1. Au3Ag on Au(111) at 400 °C and 10000 Pa: RPBE lowest energy of exchange with the subsurface layer -0.10 eV, Ea(O + H) 0.76 eV, barrier height for OH + H 0.33 eV
2. +2% strained Os(0001) at 100 Pa and 75 °C: RPBE lowest energy of exchange with the subsurface layer 0.00 eV, Ea(O + H) 1.67 eV, barrier height for OH + H 0.86 eV
3. Pt/Ru(0001), 300 °C, 100 Pa: our DFT code (PBE) lowest energy of exchange with the subsurface layer 0.61 eV, Ea(O + H) 0.67 eV, barrier height for OH + H 0.28 eV
4. Pt/Co/Ru(0001), 200 °C: VASP (RPBE) lowest energy of exchange with the subsurface layer 0.45 eV, M–CO stretching frequency of atop CO 429 1/cm, desorption temperature 169 K, degree of surface coverage by CO 0.00 ML
5. −1% strained Cu(111) at 10000 Pa and 165 °C: RPBE lowest energy of exchange with the subsurface layer 0.00 eV, Ea(O + H) 1.05 eV, barrier height for OH + H 0.92 eV